DFT results

double perovskite CdO6Sr2W (P2_1/c) was studied in r²SCAN+rVV10, where its density equals 6.97 g/cm³, its energy above competing phases equals -10 meV/atom and its cohesive energy equals 5.76 eV/atom.
Within DFT (r2SCAN), La<sub>2</sub>SiO<sub>4</sub>(CN<sub>2</sub>) (P2<sub>1</sub>/c) is found to have a density of 5.06 g/cm³, an energy above competing phases of -26 meV/atom and a cohesive energy of 6.72 eV/atom.
Within DFT (r2SCAN), Ca<sub>2</sub>Mg<sub>2</sub>Al<sub>15</sub> (R-3m) is found to have a density of 2.48 g/cm³, an energy above competing phases of 19 meV/atom, a cohesive energy of 3.33 eV/atom and a states at Fermi level of 0.35 per eV per atom.
naldrettite (Pd<sub>2</sub>Sb) was studied in r²SCAN+rVV10, where its density equals 10.69 g/cm³, its energy above competing phases equals -3 meV/atom, its cohesive energy equals 4.35 eV/atom and its states at Fermi level equals 0.23 per eV per atom. When it is measured, the density is 10.694 g/cm³ (naldrettite, calculated from X-ray cell).
ScTe<sub>2</sub> (Immm) was studied in r²SCAN+rVV10, where its density equals 6.15 g/cm³, its energy above competing phases equals 56 meV/atom, its cohesive energy equals 4.22 eV/atom and its states at Fermi level equals 0.28 per eV per atom.
Ho<sub>3</sub>AlC<sub>3</sub> (Pnma) was studied in r²SCAN+D4, where its density equals 8.73 g/cm³ and its energy above competing phases equals 63 meV/atom.
Within r²SCAN+U, AlWO<sub>4</sub> (C2/m) is found to have a density of 7.67 g/cm³ and an energy above competing phases of -18 meV/atom. When it is measured, the density is 7.69 g/cm³ (single crystal).
Within r²SCAN+rVV10, CuPaF<sub>6</sub> (R-3) is found to have a density of 5.82 g/cm³, an energy above competing phases of 95 meV/atom and a cohesive energy of 5.32 eV/atom.
Within DFT (r2SCAN), Y<sub>8</sub>CoNi<sub>8</sub>Bi<sub>7</sub> (F-43m) is found to have a density of 8.47 g/cm³, an energy above competing phases of 133 meV/atom, a cohesive energy of 4.39 eV/atom and a states at Fermi level of 0.00 per eV per atom.
rhombohedral Bi<sub>2</sub>Te<sub>3</sub> was studied in r²SCAN+rVV10, where its density equals 7.59 g/cm³, its energy above competing phases equals -64 meV/atom and its cohesive energy equals 2.79 eV/atom. When it is measured, the density is 7.73 g/cm³ (tetradymite) and the cohesive energy is 2.34 eV per atom (heats of formation).
Fe3Pt (Fm-3m) was studied in DFT (r2SCAN), where its density equals 11.61 g/cm³, its energy above competing phases equals 27 meV/atom, its cohesive energy equals 5.09 eV/atom and its states at Fermi level equals 0.58 per eV per atom.
YPd<sub>5</sub>Sn (P4/mmm) was studied in r²SCAN+rVV10, where its density equals 9.90 g/cm³, its energy above competing phases equals 30 meV/atom, its cohesive energy equals 5.00 eV/atom and its states at Fermi level equals 0.18 per eV per atom.
NbMo2O6 (P42/mnm) was studied in DFT-PBEsol, where its density equals 6.28 g/cm³, its energy above competing phases equals 68 meV/atom and its states at Fermi level equals 0.36 per eV per atom.
Mg<sub>5</sub>Au<sub>2</sub> (Ibam) was studied in DFT (r2SCAN), where its density equals 6.29 g/cm³, its energy above competing phases equals 14 meV/atom, its cohesive energy equals 2.65 eV/atom and its states at Fermi level equals 0.35 per eV per atom.
TaGe (Immm) was studied in DFT (r2SCAN), where its density equals 12.13 g/cm³, its energy above competing phases equals 89 meV/atom, its cohesive energy equals 6.16 eV/atom and its states at Fermi level equals 0.21 per eV per atom.
Within DFT (r2SCAN), SmIr2B2 (Fddd) is found to have a density of 12.48 g/cm³, an energy above competing phases of -48 meV/atom and a states at Fermi level of 0.40 per eV per atom.
Within r²SCAN+U, NaCaMnO<sub>4</sub> (Cmcm) is found to have a density of 3.18 g/cm³ and an energy above competing phases of 36 meV/atom.
Within r²SCAN+rVV10, SrPdIn<sub>4</sub> (Cmcm) is found to have a density of 7.46 g/cm³, an energy above competing phases of 0 meV/atom, a cohesive energy of 3.39 eV/atom and a states at Fermi level of 0.34 per eV per atom.
Sc2SiO5 (C2/c) was studied in DFT (r2SCAN), where its density equals 3.41 g/cm³, its energy above competing phases equals -1 meV/atom and its cohesive energy equals 6.94 eV/atom. Measurements on Sc2SiO5 (monoclinic C2/c) find a density of 3.52 g/cm³ (single crystal).
Within r²SCAN+rVV10, TbZrSb (I4/mmm) is found to have a density of 8.19 g/cm³, an energy above competing phases of -24 meV/atom and a states at Fermi level of 0.94 per eV per atom.
Within r²SCAN+rVV10, Tl<sub>3</sub>AsSe<sub>4</sub> (Pnma) is found to have a density of 7.02 g/cm³, an energy above competing phases of -7 meV/atom and a cohesive energy of 2.95 eV/atom.
Within DFT (r2SCAN), Ba<sub>2</sub>NbN<sub>3</sub> (C2/c) is found to have a density of 5.62 g/cm³, an energy above competing phases of -116 meV/atom and a cohesive energy of 5.40 eV/atom.
Within r²SCAN+rVV10, MgCdTeSe (R3m) is found to have a density of 4.69 g/cm³, an energy above competing phases of 72 meV/atom and a cohesive energy of 3.01 eV/atom.
Within r²SCAN+U+rVV10, CuAs<sub>2</sub>O<sub>6</sub> (C2/m) is found to have a density of 5.83 g/cm³ and an energy above competing phases of -39 meV/atom.
V<sub>2</sub>Mn<sub>4</sub>Al<sub>3</sub> (I4/mmm) was studied in DFT (r2SCAN), where its density equals 5.39 g/cm³, its energy above competing phases equals 85 meV/atom, its cohesive energy equals 3.94 eV/atom and its states at Fermi level equals 0.50 per eV per atom.
Within r²SCAN+rVV10, Pb<sub>2</sub>Bi<sub>2</sub>Te<sub>5</sub> (P-3m1) is found to have a density of 7.84 g/cm³, an energy above competing phases of 4 meV/atom and a cohesive energy of 3.01 eV/atom. As measured, Pb2Bi2Te5 (Pb2Bi2Se5 type, P-3m1) has a density of 8.1 g/cm³ (film, from lattice parameters, electron diffraction).
Within DFT (r2SCAN), ThGeO4 (I41/a) is found to have a density of 7.99 g/cm³, an energy above competing phases of -8 meV/atom and a cohesive energy of 6.55 eV/atom. Experiment gives ThGeO4 (I41/a) a density of 8.05 g/cm³ (scheelite (α), X-ray density).
Within r²SCAN+rVV10, NaTe (Pbcn) is found to have a density of 4.21 g/cm³, an energy above competing phases of 2 meV/atom and a cohesive energy of 2.67 eV/atom.
Within DFT (r2SCAN), CoAsS (Pmn2<sub>1</sub>) is found to have a density of 6.25 g/cm³, an energy above competing phases of -65 meV/atom and a cohesive energy of 4.00 eV/atom. In experiments on CoAsS (cobaltite, Pca21), the density is 6.28 g/cm³ (298 K, X-ray cell volume).
Within r²SCAN+rVV10, YSbO<sub>4</sub> (P2<sub>1</sub>/c) (spin polarisation off) is found to have a density of 5.58 g/cm³ and a cohesive energy of 5.61 eV/atom.
VSi (Fm-3m) (spin polarisation off) was studied in DFT (r2SCAN), where its density equals 4.55 g/cm³, its cohesive energy equals 4.63 eV/atom and its states at Fermi level equals 0.925 per eV per atom.
double perovskite Ca<sub>2</sub>CrWO<sub>6</sub> was studied in r²SCAN+U, where its density equals 6.02 g/cm³ and its energy above competing phases equals 24 meV/atom.